According to r²SCAN+rVV10, hexagonal VP(10-10) with a cubic LaMg(100) overlayer has a work of separation of 2.41 J/m2, a shortest film–substrate distance of 2.77 Å and a contact potential difference (CPD) of -2.38 eV.

At the r²SCAN+rVV10 level, Fm-3m Pt(111) on Ibam V6Si5(110) shows a work of separation of 5.05 J/m2, a shortest film–substrate distance of 2.31 Å and a contact potential difference (CPD) of 0.849 eV.

According to r²SCAN+rVV10, tetragonal Ba3TiS5(001) with a fcc Au(100) overlayer (remark: this method failed a lab check: work of separation) has a work of separation of 1.07 J/m2.

At the r²SCAN+rVV10 level, P63/mmc Dy(0001) on Ibam SiSe2(010) (remark: this method failed a lab check: work of separation) shows a work of separation of 2.15 J/m2.

According to r²SCAN+rVV10, rhombohedral RbNdO2(0001) with a monoclinic NbTe2(20-1) overlayer (remark: this method failed a lab check: work of separation) has a work of separation of 0.406 J/m2.

According to r²SCAN+rVV10, cubic GaN(110) with a cubic CdSe(110) overlayer has a work of separation of 1.12 J/m2, a shortest film–substrate distance of 2.23 Å and an interface dipole potential of -0.00291 eV.

According to r²SCAN+rVV10, orthorhombic P(010) with a cubic TiN(100) overlayer (remark: this method failed a lab check: work of separation) has a work of separation of 0.772 J/m2.

At the r²SCAN+rVV10 level, CuAu(101) on CaWO4(001) (scheelite structure) (remark: this method failed a lab check: a work of adhesion's change between two substrates) shows a work of separation of 0.490 J/m2, an adhesion work (no more than twice the surface energy of the metal) of 0.491 J/m2 and a wetting angle of 131 degrees.

According to r²SCAN+rVV10, cubic FeS2(100) with an orthorhombic HfGeTe4(010) overlayer has a work of separation of 0.426 J/m2, a shortest film–substrate distance of 2.64 Å and an interface dipole potential of -0.426 eV.

At the r²SCAN+rVV10 level, rhombohedral Ba3As2O8(0001) with a hexagonal Cd(0001) overlayer (remark: this method failed a lab check: work of separation) shows a work of separation of 0.480 J/m2.

According to r²SCAN+rVV10, R-3m CuAlO2(01-12) on F-43m InP(110) has a work of separation of 0.883 J/m2, a shortest film–substrate distance of 2.43 Å and an interface dipole potential of -0.525 eV.

At the r²SCAN+rVV10 level, hexagonal MgTe(10-10) with a bcc Nb(110) overlayer (remark: this method failed a lab check: work of separation) shows a work of separation of 1.41 J/m2.

According to r²SCAN+rVV10, rhombohedral RbTmS2(10-14) with a tetragonal AlInP2(100) [zincblende (110)] overlayer has a work of separation of 0.759 J/m2, a shortest film–substrate distance of 2.31 Å and an interface dipole potential of 1.65 eV.

At the r²SCAN+rVV10 level, ZrC(001) covered by Al3Sc(111) shows a work of separation of 2.09 J/m2, an adhesion work (no more than twice the surface energy of the metal) of 2.09 J/m2, a wetting angle of 67.0 degrees and a film–substrate separation of 2.44 Å.

According to r²SCAN+rVV10, hexagonal WS2(0001) with a hcp Er(0001) overlayer (remark: this method failed a lab check: work of separation) has a work of separation of 1.51 J/m2.

At the r²SCAN+rVV10 level, Pm-3m ThRh3(100) on I4/mmm TiAl3(001) shows a work of separation of 5.37 J/m2, a shortest film–substrate distance of 2.39 Å and a contact potential difference (CPD) of 0.559 eV.

According to r²SCAN+rVV10, D0a TaNi3(001) with a hexagonal YCu5(10-10) overlayer has a work of separation of 3.80 J/m2, a shortest film–substrate distance of 2.40 Å and a contact potential difference (CPD) of -1.55 eV.

According to r²SCAN+rVV10, I41md TaP(101) on Fm-3m Au(111), fit 3 has a work of separation of 2.67 J/m2, a shortest film–substrate distance of 2.39 Å and a contact potential difference (CPD) of -0.519 eV.

According to r²SCAN+rVV10, Fm-3m MgS(100) on C2/c GdNbO4(010) has a work of separation of 1.32 J/m2, a shortest film–substrate distance of 2.04 Å and an interface dipole potential of 0.263 eV.

According to r²SCAN+rVV10, cubic RuSi(100) with a hexagonal AuSn(10-11) overlayer (remark: this method failed a lab check: work of separation) has a work of separation of 2.41 J/m2.

According to r²SCAN+rVV10, cubic CuCl(110) with a rhombohedral LaAlO3(11-20) overlayer has a work of separation of 1.06 J/m2, a shortest film–substrate distance of 1.86 Å and an interface dipole potential of -0.376 eV.

According to r²SCAN+rVV10, Fm-3m CeO2(111) on Pmn21 Ag3PSe4(010) has a work of separation of 0.599 J/m2, a shortest film–substrate distance of 2.26 Å and an interface dipole potential of -0.749 eV.

According to r²SCAN+rVV10, I4/m Nb5Se4(100) on Fm-3m Al(110) has a work of separation of 1.07 J/m2, a shortest film–substrate distance of 2.62 Å and a contact potential difference (CPD) of -0.123 eV.

At the r²SCAN+rVV10 level, hexagonal Nb3S4(10-10) with a monoclinic Pt5Se4(001) overlayer shows a work of separation of 1.57 J/m2, a shortest film–substrate distance of 2.36 Å and a contact potential difference (CPD) of 1.81 eV.